First-principles data

We ran r²SCAN+rVV10 on iodine on the selenium site in Ge₄SeS₃ [P1̄] (an ordered alloy) and found that its d_min(I–Ge), q = +1 is 2.80 Å and its I off-site displacement, q = +1 is 0.04 Å.